NaSr2SbO (space group Cmcm)
functional: DFT (r2SCAN)
atomic volume: 25.6 Å^3/atom

F$_{4}$GeSr (space group P4/nmm, no. 129)
functional: r²SCAN+rVV10
atomic volume: 14.1 Å^3/atom

Zn2GeSiAs4 (space group P222_1)
functional: r²SCAN+rVV10
atomic volume: 21.8 Å^3/atom

AlCs$_{3}$P$_{2}$ (space group Ibam, no. 72)
functional: r²SCAN+rVV10
heat of formation: -0.62 eV atom⁻¹

ScGaS2 (space group R-3m)
functional: DFT (r2SCAN)
calculated Kane energy at the minimum direct band gap: 0.01 eV

Zr2I3Cl (space group Cm)
functional: DFT (r2SCAN)
heat of formation: -1.23 eV atom⁻¹

CaZn (space group Cmcm)
functional: phonons alone in r²SCAN, at 300 K
r2SCAN electron mean free path at room temperature: 7.1 nm

B2 RuSc
functional: anisotropic Eliashberg theory in PBEsol
T$_{c}$ obtained by solving the anisotropic Eliashberg equations: 0.5 K

Nb4N5 (space group I4/m)
functional: DFT (r2SCAN)
heat of formation: -1.23 eV atom⁻¹

LiCd2BrCl4 (space group R3m)
functional: TASK
calculated energy difference ΔE$_{g}$ between the smallest direct and fundamental band gaps in TASK: 0.07 eV

HPdRhTh (space group P-6m2, no. 187)
functional: DFT (r2SCAN)
atomic volume: 16.2 Å^3/atom

C$_{4}$HgN$_{4}$S$_{4}$Sr (space group I222, no. 23)
functional: r²SCAN, of the electrons alone, at long wavelengths
index of refraction (n): 1.828
double refraction: 0.426

I$_{6}$K$_{4}$Mg (space group Im-3m, no. 229)
functional: DD-r²SCANH with spin-orbit coupling
offset of the lowest direct gap above the band gap computed with DD-r²SCANH: 0.04 eV

Ba2TiSi2O8 (space group P4bm)
functional: DFT (PBEsol)
bulk modulus B: 87 GPa
experiment: bulk modulus = 77.6 GPa (fresnoite, 298 K, adiabatic)

Br$_{2}$OPd$_{2}$ (space group I4$_{1}$/amd, no. 141)
functional: a calculation of effective masses (r²SCAN on HSE06+D3's structure, without spin-orbit coupling)
m$_{h}$* along the lightest direction: 0.91 mₑ
hole effective mass in the heaviest direction: 1.18 mₑ
vertical energy spacing from the valence band edge to the next band below: 0.00 eV
closest approach in energy of the next band to the lowest conduction band in the vicinity of the CBM: 0.55 eV
minimum VB1–VB2 splitting over states near the VBM: 0.00 eV
maximum electron or hole effective mass over all directions (r2SCAN): 2.62 mₑ

CO$_{3}$Pb (space group R3m, no. 160)
functional: DFT (r2SCAN)
mass per unit volume: 6.74 g/cm^3
energy above the convex hull of competing phases: 15 meV per atom
cohesive energy: 5.27 eV atom⁻¹
experiment: CO3Pb (Pnma): cohesive energy = 2358.3 kJ/mol (standard enthalpy of atomisation at 298 K); CO3Pb (cerussite, aragonite type, Pnma): density = 6.55 g/cm³ (specific gravity)